Simulation summary

DFT (PBEsol) run on Ba2Sr3Ca in Amm2 finished: VRH shear modulus G = 5.86 GPa, E_Hill = 14.98 GPa, max. Γ phonon freq. (computed cell) = 106.3 cm-1, mixing energy relative to Ba5Ca and Sr5Ca in the P-62m structure = 6.313 meV/atom, Voigt-Reuss-Hill Poisson ratio ν_VRH = 0.278, v_L (polycrystal) = 2.491 km s⁻¹
HSE06 hybrid DFT run on Ag2 Hf1 Rb2 S4 in #21 finished: a = 6.142 angstrom, cell length b = 13.63 angstrom, length of lattice vector c = 6.114 angstrom
DFT (PBEsol) run on (1 0 0) Co2 Hf2 In1 surface in #127, 3.5 Å thick layer finished: work function = 3.46 eV
DFT (PBEsol) run on As1 Ca1 Co1 F1 O4 in #15 finished: max. atomic spin moment m_s = 2.546 Bohr magnetons